{"formula": "C22H24O6S2", "sg": "P-1", "xc": "r2SCAN+rVV10", "bulk modulus divided by modulus of rigidity": 2.56, "v_l [km/s]": 3.72, "transverse speed of sound [km/s]": 1.89, "mean sound velocity v_m [km/s]": 2.12, "θ_Debye [K]": 303, "theoretical minimum κ_L [W/m-K]": 0.97}
{"formula": "MoCa3O6", "sg": "P2_1/c", "xc": "GW (G0W0@r2SCAN)", "calculated smallest direct band-gap energy E_g,dir [eV]": 4.50, "quasiparticle weight at the valence band maximum": 0.73, "quasiparticle weight at the conduction band minimum": 0.78, "calculated E_g^SOC [eV]": 4.26, "calculated lowest direct energy gap with spin–orbit effects [eV]": 4.49}
{"formula": "ScMgCd2", "sg": "Fm-3m", "xc": "DFT-r2SCAN", "Sc 3d partial density of states at the Fermi level per eV per Sc atom": 0.77, "Cd 4d partial density of states at the Fermi level per eV per Cd atom": 0.009}
{"formula": "theta-Ni2Si", "xc": "DFT-r2SCAN", "single-crystal elastic constant C11 [GPa]": 356, "single-crystal elastic constant C12 [GPa]": 247, "single-crystal elastic constant C13 [GPa]": 122, "single-crystal elastic constant C33 [GPa]": 367, "single-crystal elastic constant C44 [GPa]": 56.5}
{"formula": "Rh9La3GeB2", "sg": "P-3m1", "xc": "DFT-r2SCAN", "optical dielectric constant (real part, 633 nm)": 4.0, "imaginary part of the dielectric function at 633 nm": 26}
{"formula": "Cr3B7O13Br", "sg": "F-43c", "xc": "r2SCAN+U", "bulk modulus B_0 [GPa]": 169}
{"formula": "ZnCo5Zr2B2", "sg": "P4/mbm", "xc": "DFT-r2SCAN", "worst-axis ρ_0λ [×10⁻¹⁶ Ω m²]": 105}
{"formula": "Sn3Ir2CoSc3", "sg": "P-62m", "xc": "DFT-r2SCAN", "average Sc Bader charge [e]": 1.59, "average Co Bader charge [e]": -0.74, "average Ir Bader charge [e]": -1.82, "average Sn Bader charge [e]": -0.12}
{"formula": "Ga2Se3", "sg": "P2_1/c", "experiment": "Ga2Se3 (phase not stated): cohesive energy = 3.37 eV per atom (heats of formation)", "xc": "r2SCAN+rVV10", "formation energy relative to the convex hull [meV per atom]": 31, "cohesive energy E_c [eV atom⁻¹]": 3.50, "theoretical density [g cm⁻³]": 4.78}
{"formula": "AlCuY2", "sg": "Amm2", "xc": "DFT-r2SCAN", "magnetic moment per atom [μB per atom]": 0.15}
{"formula": "Au5Ni", "sg": "C2/m", "xc": "DFT-r2SCAN", "remark": "metallic, and in good metals electrons carry most of the heat", "bulk modulus divided by modulus of rigidity": 6.61, "v_l [km/s]": 3.24, "transverse speed of sound [km/s]": 1.15, "mean sound velocity v_m [km/s]": 1.31, "θ_Debye [K]": 153, "theoretical minimum κ_L [W/m-K]": 0.48}
{"formula": "CrMnBa2O6", "sg": "C2/m", "xc": "r2SCAN+U", "electron effective mass m* [m_0]": 4.80}
{"formula": "La4Si2Sb", "sg": "I-42d", "xc": "DFT-r2SCAN", "worst-axis ρ_0λ [×10⁻¹⁶ Ω m²]": 50.9}
{"formula": "Y3ScRu8", "sg": "R3m", "xc": "DFT-r2SCAN", "electric field gradient (EFG) V_zz at scandium nuclei [×10²¹ V/m²]": -0.04, "η_Q(Sc)": 0.00, "magnitude of C_Q(Sc) [MHz]": 0.227, "highest Sc NQR frequency [MHz]": 0.049}
{"formula": "CaFeRh", "sg": "Imma", "xc": "DFT-r2SCAN", "atomic volume [A^3/atom]": 17.5}
{"formula": "Au2Pd3Ti4", "sg": "C2/m", "xc": "DFT-r2SCAN", "Ti 3d partial density of states at the Fermi level per eV per Ti atom": 1.00, "Pd 4d partial density of states at the Fermi level per eV per Pd atom": 0.19, "Au 5d partial density of states at the Fermi level per eV per Au atom": 0.11}
{"formula": "Y3Os", "sg": "Pnma", "xc": "DFT-r2SCAN", "interband contribution to ε_2 at 0.5 eV": 67, "interband contribution to ε_2 at 0.75 eV": 47, "interband contribution to ε_2 at 1 eV": 33, "interband contribution to ε_2 at 1.25 eV": 22, "interband contribution to ε_2 at 1.5 eV": 19, "interband contribution to ε_2 at 2 eV": 20}
{"formula": "PdMo4V5", "sg": "P4/mmm", "xc": "DFT-r2SCAN", "optical dielectric constant (real part, 633 nm)": -6.3, "imaginary part of the dielectric function at 633 nm": 27}
{"formula": "PbLa2Te", "sg": "P4/mmm", "xc": "r2SCAN+rVV10", "nearest-neighbour bond length d(La–Pb) [Å]": 3.26, "nearest-neighbour bond length d(La–Te) [Å]": 3.26}
{"formula": "ZnRu3", "sg": "P-6m2", "xc": "DFT-r2SCAN", "R(450 nm) [%]": 67, "R(550 nm) [%]": 73, "R(633 nm) [%]": 73, "R(650 nm) [%]": 72}
{"formula": "Bi2MgCa2", "sg": "Cmc2_1", "xc": "GW (G0W0@r2SCAN)", "calculated bandgap [eV]": 1.15}
{"formula": "BaSrSiSe4", "sg": "P21/m", "xc": "r2SCAN+rVV10 shifted to the HSE06 gap", "direct optical absorption onset E_onset at 1 μm⁻¹ [eV]": 3.27, "calculated offset of the absorption onset above the band gap [eV]": 0.19, "direct optical absorption onset E_onset at 10 μm⁻¹ [eV]": 4.00, "optical absorption coefficient for vertical transitions at a wavelength of 589 nm [per μm]": 0.00, "ideal solar cell efficiency η (thickness L = 0.5 μm, direct absorption) [%]": 2.5}
{"formula": "Mo2NiPt", "sg": "Pmmn", "xc": "DFT-r2SCAN", "electric field gradient (EFG) V_zz at molybdenum nuclei [×10²¹ V/m²]": -5.52, "η_Q(Mo)": 0.81, "magnitude of C_Q(Mo) [MHz]": 2.94, "highest Mo NQR frequency [MHz]": 0.802, "electric field gradient (EFG) V_zz at nickel nuclei [×10²¹ V/m²]": -0.55, "η_Q(Ni)": 0.13}
{"formula": "ordered RbBr0.5Cl0.5", "sg": "R-3m", "xc": "DFT-HSE06", "calculated bandgap [eV]": 5.71}
{"formula": "Ag2HgSiTeSe3", "sg": "Cm", "xc": "GW (G0W0@HSE06)", "calculated bandgap [eV]": 1.09}
{"formula": "AlY3", "sg": "Immm", "xc": "DFT-r2SCAN", "worst-axis ρ_0λ [×10⁻¹⁶ Ω m²]": 25.1}
{"formula": "RbFeTe2", "sg": "C2/c", "xc": "r2SCAN+rVV10", "electric field gradient (EFG) V_zz at tellurium nuclei [×10²¹ V/m²]": -15.6, "η_Q(Te)": 0.54}
{"formula": "TeSe2", "sg": "P2_1", "xc": "r2SCAN+rVV10", "bulk modulus divided by modulus of rigidity": 2.42, "v_l [km/s]": 2.30, "transverse speed of sound [km/s]": 1.19, "mean sound velocity v_m [km/s]": 1.33, "θ_Debye [K]": 126, "theoretical minimum κ_L [W/m-K]": 0.26}
{"formula": "Li2B3O4F3", "sg": "P2_12_12_1", "xc": "DFT-r2SCAN", "b-axis hole effective mass [m_0]": 20, "hole effective mass along the a axis [m_0]": 23}
{"formula": "TlHg2UBr6", "sg": "Fm-3m", "xc": "r2SCAN+U shifted to the HSE06 gap", "optical absorption coefficient for vertical transitions at a wavelength of 589 nm [per μm]": 0.49, "ideal solar cell efficiency η (thickness L = 0.5 μm, direct absorption) [%]": 18.9}
{"formula": "MnSrLi3N3", "sg": "R-3", "xc": "DFT-r2SCAN", "single-crystal elastic constant C11 [GPa]": 180, "single-crystal elastic constant C12 [GPa]": 46.9, "single-crystal elastic constant C13 [GPa]": 43.0, "single-crystal elastic constant C33 [GPa]": 157, "single-crystal elastic constant C44 [GPa]": 64.8, "single-crystal elastic constant C14 [GPa]": 2.4}
{"formula": "Au3CsTe2", "sg": "P-3m1", "xc": "r2SCAN+rVV10", "m* of holes parallel to the (001) plane [m_0]": 1.3, "hole effective mass along the c axis [m_0]": 0.87}